Computed values

Task: estimate the RPBE//r2SCAN+rVV10 result for the reaction CH3* + H* → CH4(g) (recombinative desorption) at two neighbouring rebonded atoms at a step's foot (Si-CH3 and Ge-H) on stepped Si(001)-(2×1) with rebonded SB steps, Cl-terminated except at the reaction site (slab model with a 4.73 nm² lateral cell) (remark: r2SCAN+rVV10 missed its lab check on barriers).
Answer: activation energy 2.45 eV and backward barrier from the adsorbed products 1.10 eV

Q: What does r2SCAN+rVV10 give for the reaction O-H* + MoF6 → O-MoF5* + HF (with that O pulled off the surface) on a-HfO₂ with a surface OH coverage of 6.7 per nm² (1.19 nm² of surface per supercell) (remark: this method missed its lab check on barriers; a higher saddle may lie on the way; a lower path may exist; includes a rearrangement of the surface; one patch of a glass that a learned potential made; other bonds change too)?
A: The activation barrier relative to the adsorbed state is 1.09 eV.

Task: estimate the ωB97M-V//r2SCAN+rVV10 result for the reaction O-GaMe2* + H2O → O-GaMe(OH)* + CH4 (co-reactant's ligand exchange; following O-H* + GaMe3 → O-GaMe2* + CH4; the grafted Ga is bonded to one O and one OH of the surface) on hydroxylated (010) surface of β-Ga₂O₃ with terminal and bridging OH densities of 5.8 and 5.8 nm⁻², respectively (slab model with a 1.37 nm² lateral cell) (remark: r2SCAN+rVV10 missed its lab check on barriers).
Answer: Ea from the adsorbed state 1.02 eV, apparent activation energy (TS relative to the separated reactants) 0.17 eV and backward barrier from the adsorbed products 1.30 eV

Q: What does PBE0-D3(BJ) on r2SCAN+rVV10 geometries give for the reaction B-C + NH3 → B-NH2 + H-C of one molecule with one B-C bond in amorphous SiBCN network in which 8% of the atoms are hydrogen (simulation cell Si₂₈B₂₄N₅₄C₈H₁₀) (at one representative 1.62 Å B–C bond, attacked B coordinated by 2 N and 1 C, leaving C by 3 B and 1 Si at 104°, 113° and 133° to that bond) (remark: barely checked against measurements; the glass is a bond-switching model; other bonds change too; this glass's gap and easiest reactions may be those of defects; probably about 0.2 eV too low, to judge by coupled cluster on molecules; includes the molecule's move from another atom, where it may react more easily)?
A: The activation energy relative to the molecule's lowest-energy state next to the bond is 3.06 eV.

Task: estimate the optB88-vdW//r2SCAN+rVV10 result for the reaction N-H* + Si(nPr)(OMe)3 → N-Si(nPr)(OMe)2* + MeOH (Si(nPr)(OMe)3 = trimethoxy(propyl)silane) on NH₂/NH₃-terminated AlN(0001), with NH₂ on 3/4 and NH₃ on 1/4 of the topmost Al atoms (1.00 nm² of surface per supercell) (remark: r2SCAN+rVV10 missed its lab check on barriers; a higher saddle may lie on the way; the polar slab has an unscreened field).
Answer: activation barrier relative to the adsorbed state 1.73 eV and apparent barrier (transition state vs. separated reactants) 0.74 eV

Task: estimate the ωB97M-V//r2SCAN+rVV10 result for the ligand transfer F* + CCl4 → Cl* + CFCl3, which hands Cl to a top Zr atom (originally bonded to 6 F) on β-phase ZrF₄(100) (periodic surface cell, 1.54 nm² in area) (remark: r2SCAN+rVV10 missed its lab check on barriers; this method's largest rise lies between other states).
Answer: Ea from the adsorbed state 0.63 eV, energy of the transition state relative to the isolated reactants 0.09 eV, reverse barrier height referenced to an intermediate 0.31 eV and overall activation barrier including product desorption (maximum energy increase from any state to a subsequent one) 0.73 eV

Q: What does optB88-vdW//r2SCAN+rVV10 give for the reaction MoCl4* + H2 → MoHCl3* + HCl on Si(100)-(2×1), with one H on each dimer atom, carrying the product of Si-H* + MoCl5 → Si-MoCl4* + HCl (1.18 nm² cell) (remark: not checked against measurements)?
A: The activation barrier relative to the adsorbed state is 0.95 eV, the apparent barrier (transition state vs. separated reactants) is 0.90 eV, the energy change of reaction from isolated reactants to adsorbed products is 0.80 eV, the reaction energy from the separated reactants to the separated products is 1.05 eV and the desorption energy E_des of the gas-phase product is 0.25 eV.

Q: What does HSE06-D3(BJ)//r2SCAN+rVV10 give for the reaction OH* + nPrCOOH → C4H7O2* + H2O (nPrCOOH = butanoic acid) on a-Al₂O₃ with a surface OH coverage of 7.2 per nm² (1.11 nm² of surface per supercell) (remark: r2SCAN+rVV10 missed its lab check on barriers; one patch of a glass that a learned potential made; the slab has a lower form)?
A: The activation barrier relative to the adsorbed state is 0.52 eV and the apparent barrier (transition state vs. separated reactants) is -0.98 eV.

Task: estimate the rev-vdW-DF2//r2SCAN+rVV10 result for the etch step *PtO + *O → PtO2(g) (the Pt is an adatom, and takes O from the terrace) on Pt(111) with 0.9×10¹⁴ cm⁻² O adsorbed on the terrace (periodic surface cell, 1.07 nm² in area) (remark: not checked against measurements; its electronic state is in doubt).
Answer: activation energy 0.68 eV, backward barrier from the adsorbed product state 0.36 eV and overall activation barrier including product desorption (maximum energy increase from any state to a subsequent one) 2.37 eV

Q: What does r2SCAN+rVV10 give for the reaction BuCCH → C6H9* + H* (by C-H scission; BuCCH = 1-hexyne) on clean W(110) surface (1.13 nm² of surface per supercell) (remark: this method missed its lab check on barriers)?
A: The activation barrier relative to the adsorbed state is 1.20 eV and the apparent barrier (transition state vs. separated reactants) is -3.96 eV.

Task: estimate the r2SCAN+rVV10 result for the reaction Ge (adatom) + Si (top layer) → Ge (top layer) + Si (adatom) (an adatom's exchange into the top layer) on clean Si0.75Ge0.25(001)-2×1, strained to the lattice of Si (−1.0%) (2.36 nm² cell) (remark: not checked against measurements; a spin crossing wasn't calculated; one random arrangement of the alloy).
Answer: activation energy 1.27 eV and Ea,rev 1.00 eV

Q: What does rev-vdW-DF2//r2SCAN+rVV10 give for the reaction Mo(CO)6 → Mo(CO)5* + CO on amorphous SiO₂ after drying, with exposed, strained Si and a free OH coverage of 1.4 per nm² (1.45 nm² of surface per supercell) (remark: r2SCAN+rVV10 missed its lab check on barriers; one patch of a glass that a learned potential made; the slab has a lower form)?
A: The activation barrier relative to the adsorbed state is 1.30 eV and the apparent barrier (transition state vs. separated reactants) is 0.78 eV.

Task: estimate the r2SCAN+rVV10 result for the etch step *RuCl2 + *Cl → RuCl3(g) (the Ru is an adatom, and takes Cl from the terrace) on Ru(0001) with 6.0×10¹⁴ cm⁻² Cl adsorbed on the terrace (periodic surface cell, 1.01 nm² in area) (remark: not checked against measurements).
Answer: activation energy 0.11 eV

Q: What does r2SCAN+rVV10 give for the etch step (*Ge)2GeF2 + HCl(g) → (*Ge)GeClF2 + *GeH (HCl breaking the Ge-Ge back bond; once the site has reacted with 1 HF) on Ge(100)-(2×1), with one H on each dimer atom (1.28 nm² cell) (remark: this method missed its lab check on barriers)?
A: The Ea (from the adsorbed state) is 1.78 eV, the E(TS) − E(separated reactants) is 1.47 eV and the Ea,rev is 1.70 eV.

Task: estimate the rev-vdW-DF2//r2SCAN+rVV10 result for the reaction BH2* → BH* + H* (decomposition of an adsorbed fragment; the group's H moves to a surface C atom that is bonded to its site) at two bonded surface atoms (Si-BH2 and bare C) on otherwise H-covered 4H-SiC(11-20) (1.07 nm² cell) (remark: r2SCAN+rVV10 missed its lab check on barriers; other bonds change too; the surface rearranged as it relaxed).
Answer: barrier height with respect to the start of the path 1.89 eV and Ea,rev 0.96 eV

Task: estimate the rev-vdW-DF2//r2SCAN+rVV10 result for the reaction NH2* + BuNH2 → C4H10N* + NH3 (BuNH2 = butylamine) on a-Si₃N₄ with 4.3 NH₂/nm² and 4.3 NH/nm² (1.16 nm² of surface per supercell) (remark: r2SCAN+rVV10 missed its lab check on barriers; a higher saddle may lie on the way; its edge-sharing tetrahedra may be unusually reactive; one patch of a glass that a learned potential made; the slab has a lower form).
Answer: activation barrier relative to the adsorbed state 1.69 eV and apparent barrier (transition state vs. separated reactants) 0.87 eV

Q: What does HSE06-D3(BJ)//r2SCAN+rVV10 give for the reaction NH2(g) + H* → NH3(g) (abstraction by a radical) at a surface Ga atom on GaN(0001):H (three-quarters of the surface atoms H-terminated, A = 1.05 nm² per cell) (remark: r2SCAN+rVV10 missed its lab check on barriers)?
A: The Ea from the adsorbed state is 0.02 eV, the apparent activation energy (TS relative to the separated reactants) is -1.65 eV, the backward barrier from the adsorbed products is 1.60 eV and the effective energy barrier including the desorption step (largest climb from any state to any later state) is 1.97 eV.

Q: What does rev-vdW-DF2//r2SCAN+rVV10 give for the reaction [C5H7O2]* + MoO2Cl2 → Cl* + [C5H7O2]MoO2Cl* at a full inhibitor layer of acetylacetone (enol) (bound by Hacac → C5H7O2* + ½ H2; 3.3 per nm²) on bare Mo(110) (1.54 nm² cell) (remark: not checked against measurements; an unconfirmed saddle; the adsorbed precursor is ionized, so this holds only at about one per cell)?
A: The activation barrier relative to the adsorbed state is 1.53 eV.

Task: estimate the HSE06-D3(BJ)//r2SCAN+rVV10 result for the reaction O-H* + Hf(OtBu)4 → O-Hf(OtBu)3* + tBuOH (Hf(OtBu)4 = tetrakis(tert-butoxo)hafnium) on a-Ta₂O₅ with a surface OH coverage of 4.7 per nm² (1.27 nm² of surface per supercell) (remark: r2SCAN+rVV10 missed its lab check on barriers; a higher saddle may lie on the way; a lower path may exist; crowded by its periodic images; one patch of a glass that a learned potential made; the slab has a lower form).
Answer: activation barrier relative to the adsorbed state 0.20 eV and apparent barrier (transition state vs. separated reactants) -2.30 eV

Q: What does rev-vdW-DF2//r2SCAN+rVV10 give for the reaction Ru(C6H6)(chd) → C12H13Ru* + H* (by C-H scission, and then H2O leaves to the gas, taking the surface's OH with it; Ru(C6H6)(chd) = (benzene)(1,3-cyclohexadiene)ruthenium) on OH-covered Cu₂O(100) (5.6 bridging OH per nm²), a model for native Cu oxide (1.43 nm² of surface per supercell) (remark: r2SCAN+rVV10 missed its lab check on barriers; a lower path may exist)?
A: The activation barrier relative to the adsorbed state is 1.51 eV and the apparent barrier (transition state vs. separated reactants) is 0.77 eV.

Q: What does HSE06-D3(BJ)//r2SCAN+rVV10 give for the reaction MoO2Cl* + H2 → MoHO2* + HCl on amorphous WO3 with 4.1 OH per nm² (a model of tungsten's native oxide), carrying the product of O-H* + MoO2Cl2 → O-MoO2Cl* + HCl (1.46 nm² of surface per supercell) (remark: not checked against measurements; a lower path may exist; one patch of a glass that a learned potential made; the precursor's own reaction is doubtful)?
A: The activation barrier relative to the adsorbed state is 1.32 eV and the apparent barrier (transition state vs. separated reactants) is 1.27 eV.

Q: What does r2SCAN+rVV10 give for the ligand transfer Cl* + HCOOH → HCOO* + HCl, which hands HCOO to a top Zn atom (originally bonded to 4 Cl) on δ-ZnCl₂ (100) slab (periodic surface cell, 1.82 nm² in area) (remark: this method missed its lab check on barriers; a lower path may exist)?
A: The Ea from the adsorbed state is 1.09 eV, the energy of the transition state relative to the isolated reactants is 0.59 eV, the backward barrier from the adsorbed product state is 0.66 eV and the overall activation barrier including product desorption (maximum energy increase from any state to a subsequent one) is 1.09 eV.

Q: What does ωB97M-V//r2SCAN+rVV10 give for the reaction C2H3O2* + H2 → AcOH + H* at a full inhibitor layer of acetic acid (bound by AcOH + OH* → C2H3O2* + H2O; 4.5 per nm²) on hydroxylated m-ZrO₂(1̄11) with 4.5 × 10¹⁴ bridging OH/cm² (1.33 nm² of surface per supercell) (remark: r2SCAN+rVV10 missed its lab check on layers' densities and losses; an unconfirmed saddle)?
A: The activation barrier relative to the adsorbed state is 1.33 eV and the apparent barrier (transition state vs. separated reactants) is 1.08 eV.

Task: estimate the r2SCAN+rVV10 result for the etch step CCl4(g) → CCl3 (on 3 W) + Cl (on 3 W) (CCl4 breaking its C-Cl bond) on bare WC(0001), ending in W (periodic surface cell, 0.88 nm² in area) (remark: not checked against measurements; no saddle was found; the barrier from the intact adsorbed state is unknown).
Answer: reaction barrier with respect to the path's starting point 0.00 eV